DFT results

CoPtGe2 in Pmc2_1, #26 by r²SCAN → field gradient Vzz (Co) -1.84 ×10²¹ V/m², field gradient's asymmetry (Co) 0.44, quadrupole coupling size (Co) 18.7 MHz, highest NQR line (Co) 3.93 MHz
PdIrTe6 in R-3, #148 by r2SCAN+rVV10 → field gradient Vzz (Pd) -1.89 ×10²¹ V/m², field gradient's asymmetry (Pd) 0.00, quadrupole coupling size (Pd) 30.1 MHz, highest NQR line (Pd) 9.03 MHz, field gradient Vzz (Te) -17.0 ×10²¹ V/m², field gradient's asymmetry (Te) 0.44
SnSi2O6 in C2/c, #15 by r²SCAN → field gradient Vzz (Sn) -4.86 ×10²¹ V/m², field gradient's asymmetry (Sn) 0.77, field gradient Vzz (Si) 2.84 ×10²¹ V/m², field gradient's asymmetry (Si) 0.46
Sc3CoNi2 in P4/mmm, #123 by r²SCAN → field gradient Vzz (Co) 1.72 ×10²¹ V/m², field gradient's asymmetry (Co) 0.00, quadrupole coupling size (Co) 17.5 MHz, highest NQR line (Co) 3.74 MHz, field gradient Vzz (Ni) 0.37 ×10²¹ V/m², field gradient's asymmetry (Ni) 0.00